rhombohedral Be5 Ca1 P4(101̄0) slab (No. 160) / r2SCAN (remark: may be polar) / specific surface energy 0.65 J/m2
monoclinic Ga1 Hf1 O6 Sb1 (No. 14), NM calculation / r²SCAN+rVV10 / theoretical density 7.82 g/cm³ / E_coh per atom 5.80 eV per atom
Ta5B2As (I4/mcm), (001) surface / r2SCAN / specific surface energy 2.34 J/m2
rhombohedral Mg4 N4 Ta1 (No. 166) / r2SCAN / theoretical density 4.67 g/cm³ / formation energy with respect to competing phases 188 meV per atom / E_coh per atom 4.72 eV per atom / DOS at EF 0.08 per eV per atom
monoclinic B2 O4 V1 (No. 15) / r²SCAN+U / formation energy per atom -2.55 eV per atom
monoclinic Cu1 O8 P2 Sr2 (No. 12) / r²SCAN+U / net magnetic moment μ 0.00 μB/atom
rhombohedral Li1 O3 Ru1 (No. 161) / HSE06 / net magnetic moment μ 0.00 μB/atom
monoclinic Mg3 O4 V1 (No. 13) / r²SCAN+U / V/N 9.5 Å^3/atom